compound  symmetry  method  incompressibility [GPa]
tetragonal VBe₁₆Sn₇Ge₈As₃₂  P4̄  r2SCAN  72
tetragonal La₂SbO₂  I4/mmm  r2SCAN  67
monoclinic NaBaScSi₂O₇  P2₁/m  r2SCAN+rVV10  101
rhombohedral ZrNbC₂  R3̄m  r2SCAN  271
monoclinic Nb₂Te₂Se  P2₁/m  r2SCAN+rVV10  37
monoclinic Fe₃PdAs₈  P2/m  r2SCAN  114
tetragonal TcCo₅Ga₄  P4/mmm  r2SCAN  191
hexagonal CaAg₂Al₃  P6/mmm  r2SCAN  81
cubic MgPtIn  F4̄3m  r2SCAN  93
orthorhombic Mg₃Pd₃Zn₂  Immm  r2SCAN+rVV10  106
orthorhombic W₃Cr₅  Amm2  r2SCAN  183
Sr2NbN3  C2/c  r2SCAN  78
tetragonal Ca₂PtN₂  I4/mmm  r2SCAN  94
rhombohedral FePd₂₃Sb₁₂Te₁₂  R3  r2SCAN  105
tetragonal MgZrAg  P4/nmm  r2SCAN  74
monoclinic ZnTiTa₂O₈  P2  r2SCAN  193